DFT results

formula  space group  system  functional  result
Cd$_3$BaSe$_4$  P6$_3$/mmc  on the lattice of BaCa3Se4  HSE06  mean distance to the nearest neighbour 3.011 Å; mean distance from the Cd site to its 6 nearest neighbours 2.977 Å
GaB$_4$As$_4$Sb  Imm2  on the lattice of GaB4P4Sb  r2SCAN  mean distance to the nearest neighbour 2.072 Å; mean distance from the As site to its first shell of neighbours 2.038 Å
InLi$_2$  I4/mmm  on the lattice of Mg2In  r2SCAN  mean distance to the nearest neighbour 3.000 Å; mean distance from the Li site to its 12 nearest neighbours 3.250 Å
InCuPd$_2$  P4/mmm  on the lattice of Ag2CuIn  r2SCAN  mean distance to the nearest neighbour 2.840 Å; mean distance from the Pd site to its 12 nearest neighbours 2.883 Å